baddeleyite (O2Zr), pair made of Cl at the O position and Sc at the Zr position (Cl_O–Sc_Zr), q = +2, 3-coordinate O site, point group C1
functional: HSE06 at r²SCAN's lattice
length of the defect's Cl-O bond: 1.670 angstrom